Compound	Space group	Theory	Calculated VBM–CBM gap [eV]
LaAuO2	P2/c	HSE06	2.11